Computed values

Q: What does DFT (r2SCAN) give for a vacant O site near the interface of orthorhombic-phase Hf0.5Zr0.5O2(100) on amorphous SiO2 (depth into orthorhombic Hf0.5Zr0.5O2 from interface 2: 0.3 Å) (remark: one site in one model; shallow levels aren't counted; the defect moves or rebonds away from this site; a charge that is stable in HSE06 wasn't tried in r2SCAN)?
A: The equilibrium defect charge state for E_F at the orthorhombic Hf0.5Zr0.5O2 VBM is 2 e and the lowest-formation-energy charge state at the CBM of orthorhombic Hf0.5Zr0.5O2 is 0.00 e.